DFT results

KTi2F7 (Cmmm), neutral F vacancy (site 1 of 3), 30-atom cell, from the pure elements
functional: DFT-PBEsol
formation energy: 5.38 eV

MgCoCuO4 (Imma, orthorhombic), neutral oxygen vacancy (4-fold site), pure-element reservoirs, 28-atom supercell
functional: r2SCAN+rVV10
remark: doubtful: it includes the strain energy of another functional's geometry
formation energy: 3.21 eV

TiMo3S6Se2 (Pmm2), neutral S vacancy (next to 2 Mo and 1 Ti), 24-atom cell, from the pure elements
functional: r2SCAN+D3(BJ)
formation energy: 2.58 eV

Sr2LuBiO6 (C2/m, monoclinic), neutral antisite bismuth on the strontium sublattice, pure-element reservoirs, 30-atom supercell
functional: SevenNet-0 (machine-learned potential)
formation energy: 3.75 eV

NbGaF6 (R-3, rhombohedral), neutral fluorine vacancy, pure-element reservoirs, 32-atom supercell
functional: SevenNet-l3i5 (machine-learned potential)
remark: doubtful
formation energy: 4.32 eV

Ca5Ge3 (I4/mcm), neutral Ca vacancy (5-fold site), 32-atom cell, Ge-rich
functional: DFT (r2SCAN)
formation energy: 1.33 eV

La3Y2ScTe6 (C2/m, monoclinic), neutral yttrium vacancy, pure-element reservoirs, 36-atom supercell
functional: hybrid DFT (HSE06)
remark: doubtful: it includes the strain energy of another functional's geometry
formation energy: 0.77 eV

Sn4GeSSe9 (P1, triclinic), neutral selenium self-interstitial, pure-element reservoirs, 30-atom supercell
functional: mBEEF
remark: doubtful: it includes the strain energy of another functional's geometry
formation energy: 1.99 eV

Mg7Zn (P-6m2, hexagonal), neutral zinc vacancy, supercell size: 48 atoms, chemical potential limit: Zn-rich
functional: SCAN+rVV10
remark: doubtful: it includes the strain energy of another functional's geometry
formation energy: 1.12 eV

Ta2Mo (P-3m1, trigonal), neutral molybdenum vacancy, supercell size: 36 atoms, chemical potential limit: Ta-rich
functional: hybrid DFT (HSE06)
remark: doubtful: it includes the strain energy of another functional's geometry
formation energy: 3.68 eV

Sc4In2AlN7 (Imm2, orthorhombic), neutral nitrogen vacancy (site 2 of 7), pure-element reservoirs, 28-atom supercell
functional: DFT-PBEsol
formation energy: 2.97 eV

MgSc14Hf (P4/mmm, tetragonal), neutral scandium vacancy (site 5 of 5), pure-element reservoirs, 32-atom supercell
functional: BEEF-vdW
remark: doubtful: it includes the strain energy of another functional's geometry
formation energy: 1.83 eV

ZrIr5P (P4/mmm, tetragonal), neutral phosphorus vacancy, pure-element reservoirs, 28-atom supercell
functional: hybrid DFT (HSE06)
remark: doubtful: it includes the strain energy of another functional's geometry
formation energy: 6.19 eV

BaLaNO (Pmc21, orthorhombic), neutral nitrogen self-interstitial, pure-element reservoirs, 32-atom supercell
functional: PBEsol+D3(BJ)
remark: doubtful: it includes the strain energy of another functional's geometry
formation energy: -0.35 eV

SrPdAg4 (F-43m, cubic), neutral strontium vacancy, pure-element reservoirs, 24-atom supercell
functional: hybrid DFT (HSE06)
remark: doubtful: it includes the strain energy of another functional's geometry
formation energy: 2.79 eV

La6As3TeSe2 (P-1, triclinic), neutral lanthanum vacancy (next to 3 As, 1 Se and 2 Te), pure-element reservoirs, 36-atom supercell
functional: r2SCAN+SOC
remark: doubtful: it includes the strain energy of another functional's geometry
formation energy: 3.26 eV

Zr2PtPdAl2 (P-6m2, hexagonal), neutral platinum vacancy, pure-element reservoirs, 36-atom supercell
functional: PET-OMAD-S (machine-learned potential)
formation energy: 3.49 eV

Sc3ZrO6 (P21/m, monoclinic), neutral oxygen vacancy (site 2 of 6), pure-element reservoirs, 40-atom supercell
functional: DFT (r2SCAN)
formation energy: 7.18 eV

MgCdSe2 (Pmc21, orthorhombic), neutral selenium vacancy (site 1 of 2), pure-element reservoirs, 32-atom supercell
functional: vdW-DF2
remark: doubtful: it includes the strain energy of another functional's geometry
formation energy: 2.10 eV

Sc5Co2Te (Fmmm, orthorhombic), neutral antisite tellurium on the cobalt sublattice, pure-element reservoirs, 32-atom supercell
functional: PET-OMat-S (machine-learned potential)
formation energy: -0.89 eV

Zn2SeTe (R3m), neutral Te-on-Zn antisite (next to 1 Se and 3 Te), 28-atom cell, from the pure elements
functional: r2SCAN+SOC
remark: doubtful: it includes the strain energy of another functional's geometry
formation energy: 3.29 eV

La6As2P3Se (P-1, triclinic), neutral hydrogen interstitial, pure-element reservoirs, 36-atom supercell
functional: r2SCAN+rVV10+SOC
remark: doubtful: it includes the strain energy of another functional's geometry
formation energy: 0.16 eV

Ca2FeIrO6 (C2/m, monoclinic), neutral iron vacancy, pure-element reservoirs, 40-atom supercell
functional: hybrid DFT (HSE06)
remark: not the ground state; doubtful: it includes the strain energy of another functional's geometry
formation energy: 5.16 eV

Sr3VN3 (Cmcm, orthorhombic), neutral vanadium vacancy, pure-element reservoirs, 28-atom supercell
functional: hybrid DFT (HSE06)
formation energy: 7.85 eV

MnBi2Se4 (I41/amd, tetragonal), neutral antisite selenium on the bismuth sublattice, pure-element reservoirs, 28-atom supercell
functional: hybrid DFT (HSE06)
remark: doubtful: it includes the strain energy of another functional's geometry
formation energy: 2.53 eV

La2PTe (R3m), neutral Te interstitial, 28-atom cell, from the pure elements
functional: DFT-PBEsol
formation energy: 1.00 eV

La8As4PSe3 (R-3m, rhombohedral), neutral arsenic vacancy (site 2 of 2), pure-element reservoirs, 32-atom supercell
functional: r2SCAN+SOC
remark: doubtful: it includes the strain energy of another functional's geometry
formation energy: 4.56 eV

Al4NP3 (Amm2), neutral P vacancy (site 1 of 2), 32-atom cell, from the pure elements
functional: DFT-PBEsol
formation energy: 2.50 eV

InBPAs (Pmm2, orthorhombic), neutral boron vacancy, pure-element reservoirs, 32-atom supercell
functional: r2SCAN+D3(BJ)-ATM+SOC
remark: doubtful: it includes the strain energy of another functional's geometry
formation energy: 0.18 eV

VMn3Te8, neutral antisite vanadium on the manganese sublattice in a sheet, pure-element reservoirs, 36-atom supercell
functional: GAM
remark: doubtful: it includes the strain energy of another functional's geometry
formation energy: -0.02 eV

magnesium sulfide (MgS) (Pmmn, orthorhombic), neutral sulfur self-interstitial, supercell size: 72 atoms, chemical potential limit: S-rich
functional: SevenNet-l3i5 (machine-learned potential)
formation energy: 0.68 eV

TiTaNb2Co12 (R3m, rhombohedral), neutral antisite titanium on the cobalt sublattice (next to 8 Co, 3 Nb and 1 Ti), pure-element reservoirs, 48-atom supercell
functional: PET-OMat-S (machine-learned potential)
remark: doubtful: the cells may differ in a second way, such as a distortion that only some of them made, so their differences needn't come from the stated change
formation energy: 0.34 eV